Simulation summary

Task: estimate the ωB97M-V//ωB97X-D3(BJ) result for the gas-phase dissociation PbMe2⁺ → PbMe⁺ + CH3 (remark: not checked against measurements).
Answer: dissociation energy at 0 K 0.92 eV

Q: What does ωB97M-V//ωB97X-D3(BJ) give for the gas-phase dissociation n-C3F7OCF=CF2⁻ → CF3CF2CFOCFCF2⁻ + F (parent molecule: perfluoro(propyl vinyl ether)) (remark: not checked against measurements)?
A: The dissociation energy at 0 K is 3.17 eV.

Q: What does ωB97M-V//ωB97X-D3(BJ) give for the gas-phase dissociation Pd(OAc)2⁺ → Pd(OAc)⁺ + OAc (remark: not checked against measurements)?
A: The dissociation energy at 0 K is 2.50 eV.

Q: What does ωB97M-V//ωB97X-D3(BJ) give for the gas-phase dissociation CF2=CFCH=CH2⁺ → CH2CCFCF2 + H⁺ (parent molecule: 1,1,2-trifluoro-1,3-butadiene) (remark: not checked against measurements)?
A: The dissociation energy at 0 K is 9.15 eV.

Task: estimate the ωB97M-V//ωB97X-D3(BJ) result for the gas-phase dissociation ZnH(hmds)⁺ → Zn(hmds)⁺ + H (hmds: bis(trimethylsilyl)amido) (remark: not checked against measurements).
Answer: dissociation energy at 0 K 2.76 eV

Task: estimate the ωB97M-V//ωB97X-D3(BJ) result for the gas-phase dissociation SiH2(OSiH3)⁺ → SiH2 + SiH3O⁺ (rearranged) (remark: not checked against measurements).
Answer: dissociation energy at 0 K 3.51 eV

Q: What does ωB97M-V//ωB97X-D3(BJ) give for the gas-phase dissociation ZnEt(OEt)⁺ → Zn(OEt)⁺ + C2H5 (remark: not checked against measurements)?
A: The dissociation energy at 0 K is 2.33 eV.

Q: What does ωB97M-V//ωB97X-D3(BJ) give for cleavage of free IrBr4⁺ into IrBr3 and Br with the charge retained on the Br fragment (remark: not checked against measurements)?
A: The dissociation energy at 0 K is 4.48 eV.

Q: What does ωB97M-V//ωB97X-D3(BJ) give for the gas-phase dissociation TiCp(NMe2)⁻ → TiCp + NMe2⁻ (remark: not checked against measurements; a ground state's spin is unsure; more diffuse functions might bind the anion more)?
A: The dissociation energy at 0 K is 3.22 eV.

Q: What does ωB97M-V//ωB97X-D3(BJ) give for the gas-phase reaction CoCl(NH2)⁻ → CoCl⁻ + NH2 (remark: not checked against measurements)?
A: The dissociation energy at 0 K is 3.66 eV.

Q: What does ωB97M-V//ωB97X-D3(BJ) give for the gas-phase dissociation SiHMeCl2⁺ → SiMeCl2⁺ + H (remark: not checked against measurements)?
A: The dissociation energy at 0 K is 0.53 eV.

Q: What does ωB97M-V//ωB97X-D3(BJ) give for the gas-phase dissociation HfCp2Br⁻ → HfCpBr + Cp⁻ (remark: not checked against measurements; a ground state's spin is unsure; spin-contaminated)?
A: The dissociation energy at 0 K is 3.24 eV.

Task: estimate the ωB97M-V//ωB97X-D3(BJ) result for F loss from GaFI2⁺ to give GaI2⁺ in the gas phase (remark: not checked against measurements).
Answer: dissociation energy at 0 K 2.55 eV

Q: What does ωB97M-V//ωB97X-D3(BJ) give for the dissociation of Sb(OH)2⁺ into Sb(OH)⁺ and OH in the gas phase (remark: not checked against measurements)?
A: The dissociation energy at 0 K is 3.92 eV.

Task: estimate the ωB97M-V//ωB97X-D3(BJ) result for the gas-phase dissociation SiCl2Br⁺ → SiCl2 + Br⁺ (remark: not checked against measurements).
Answer: dissociation energy at 0 K 5.97 eV

Task: estimate the ωB97M-V//ωB97X-D3(BJ) result for Cl loss from ZrCl2(NH2)2⁺ to give ZrCl(NH2)2⁺ in the gas phase (remark: not checked against measurements).
Answer: dissociation energy at 0 K 2.34 eV

Q: What does ωB97M-V//ωB97X-D3(BJ) give for the dissociation of NbCl5(NH3)⁺ into NbCl5 and NH3⁺ in the gas phase (remark: not checked against measurements)?
A: The dissociation energy at 0 K is 1.51 eV.

Q: What does ωB97M-V//ωB97X-D3(BJ) give for the gas-phase dissociation MoCp2(NH2)2⁺ (rearranged) → MoCp2(NH2) + NH2⁺ (remark: not checked against measurements)?
A: The dissociation energy at 0 K is 7.16 eV.

Task: estimate the ωB97M-V//ωB97X-D3(BJ) result for the gas-phase dissociation GaH3(AsH3)⁻ (in loosely held pieces) → GaH2(AsH3)⁻ + H (remark: not checked against measurements).
Answer: dissociation energy at 0 K 2.83 eV

Q: What does ωB97M-V//ωB97X-D3(BJ) give for the gas-phase dissociation GeMe3(SiMe3)⁺ → GeMe2(SiMe3) + CH3⁺ (remark: not checked against measurements)?
A: The dissociation energy at 0 K is 5.26 eV.

Q: What does ωB97M-V//ωB97X-D3(BJ) give for the gas-phase dissociation CCl2⁺ → CCl + Cl⁺ (remark: not checked against measurements)?
A: The dissociation energy at 0 K is 7.18 eV.

Task: estimate the ωB97M-V//ωB97X-D3(BJ) result for loss of I⁻ from gaseous SiFCl2I⁻ to give SiFCl2 (remark: not checked against measurements).
Answer: dissociation energy at 0 K 1.35 eV

Q: What does ωB97M-V//ωB97X-D3(BJ) give for the dissociation of C2F3I⁺ into CFI and CF2⁺ in the gas phase (parent molecule: trifluoroiodoethylene) (remark: not checked against measurements)?
A: The dissociation energy at 0 K is 5.89 eV.

Q: What does ωB97M-V//ωB97X-D3(BJ) give for Cl atom loss from gas-phase TaF2Cl3⁻ to give TaF2Cl2⁻ (remark: not checked against measurements)?
A: The dissociation energy at 0 K is 4.35 eV.